First-principles data

When the tantalum nitride (10-10) (P-62m)/orthorhombic lanthanum scandate (001) interface is calculated with r2SCAN+rVV10, the shortest distance across is 2.04 Å and the interface dipole is 1.65 eV.
When a bismuth(01-12) contact to single-layer bismuth oxyiodide is calculated with r2SCAN+rVV10, the unrelaxed work of separation is 0.268 J/m², the work function of the contact is 4.186 eV and the change of vacuum level on adding the sheet is 0.235 eV.
We ran HSE06+SOC on In0.5Ga0.5As/In0.125Al0.0625Ga0.8125As0.5Sb0.5 on InP(001) and found that its electron barrier from the first layer into the second is 0.463 eV, its hole barrier from the first layer into the second is -0.370 eV, its computed first layer's gap is 0.652 eV and its computed second layer's gap is 0.745 eV.
We ran r2SCAN+rVV10 with HSE06 band edges on P213 CoSi(100) on I4/mmm Ba2HfS4(001) (remark: this method failed a lab check: a barrier's change between two metals on one substrate) and found that its electron barrier is -0.18 eV and its hole barrier is 1.80 eV.
We ran r2SCAN with HSE06 band edges on AlGaSb<sub>2</sub>(110) with a zinc overlayer (remark: this method failed a lab check: a barrier's change between two contacts on one III–V crystal; this method failed a lab check: a barrier's change between two nitrides or other such compounds on Si or Ge) and found that its electron barrier is 0.50 eV and its hole barrier is 0.35 eV.
We ran r2SCAN+rVV10 with HSE06 band edges on Pnma ZrGe(001) on I4/mcm BaTe2(101) (remark: this method failed a lab check: a barrier's change between two metals on one substrate) and found that its electron barrier is 1.27 eV and its hole barrier is -0.19 eV.
We ran r2SCAN with HSE06 band edges on InAlP<sub>2</sub>(001) with a PdCu<sub>3</sub> overlayer (remark: this method failed its lab check) and found that its electron barrier is 1.14 eV and its hole barrier is 1.09 eV.
We ran r2SCAN+rVV10 on P-4m2 InGaAs2(001) [zincblende (100)] on I-42d ZnGeAs2(100), fit 3 and found that its shortest distance across is 2.40 Å.